{"compound": "AgBiTe2", "space_group": "No. 122", "experimental value": "AgBiTe2 (rocksalt (B1), Fm-3m): band gap 0.3 eV", "method": "PBEsol", "theoretical band gap [eV]": 0.62}
{"compound": "TiVSi", "space_group": "P4/nmm", "method": "PBEsol", "formation energy [eV per atom]": -0.72}
{"compound": "SrLaZn2Si2", "space_group": "P-3m1", "method": "SG4", "remark": "without LO-TO splitting", "highest zone-center phonon frequency [cm⁻¹]": 322}
{"compound": "XeN2O4F2", "space_group": "P-1", "method": "LDA", "remark": "doubtful: it includes the strain energy of another functional's geometry", "formation energy [eV per atom]": -0.62}